Compound; Symmetry; Method; Formation energy from the elements [eV/atom]
CsK2AsO4; I-42m; SevenNet-l3i5 (machine-learned potential); -1.69